DFT results

At the r²SCAN level, Sr2Au4Zn3Sn (P-4m2) shows a hyperbolic bandwidth of 0.00 eV and an interband ε2 averaged over 800–2500 nm of 47. According to r²SCAN, Ga7Ir2Y3 (Cmmm, orthorhombic) has a hyperbolic bandwidth of 0.00 eV and an interband ε2 averaged over 800–2500 nm of 31. At the r²SCAN level, Sc4ZrIn (Pmmm) shows a hyperbolic bandwidth of 0.00 eV and an interband ε2 averaged over 800–2500 nm of 37. According to r²SCAN, MgPd2Zn2Zr2 (C2/m, monoclinic) has a hyperbolic bandwidth of 0.00 eV and an interband ε2 averaged over 800–2500 nm of 39. According to r²SCAN, GeNiPd (P4/nmm, tetragonal) has a hyperbolic bandwidth of 0.00 eV and an interband ε2 averaged over 800–2500 nm of 37. At the r²SCAN level, Cu2GeMg2 (C2/c, monoclinic) shows a hyperbolic bandwidth of 0.00 eV and an interband ε2 averaged over 800–2500 nm of 39. According to r²SCAN, TaTi3W (C2/m, monoclinic) has a hyperbolic bandwidth of 0.00 eV and an interband ε2 averaged over 800–2500 nm of 50. According to r²SCAN, CrIrRh4 (Cmmm, orthorhombic) has a hyperbolic bandwidth of 0.00 eV and an interband ε2 averaged over 800–2500 nm of 72. At the r²SCAN level, BaCuIn5Pt (Imm2, orthorhombic) shows a hyperbolic bandwidth of 0.00 eV and an interband ε2 averaged over 800–2500 nm of 44. According to r²SCAN, Ga2Y5Zn (I4/mcm, tetragonal) has a hyperbolic bandwidth of 0.00 eV and an interband ε2 averaged over 800–2500 nm of 41. At the r²SCAN level, Cu2PtZn (I-4m2, tetragonal) shows a hyperbolic bandwidth of 0.00 eV and an interband ε2 averaged over 800–2500 nm of 23. According to r2SCAN+rVV10, Ca8Cu2Ni (C2/m, monoclinic) has a hyperbolic bandwidth of 0.00 eV and an interband ε2 averaged over 800–2500 nm of 34.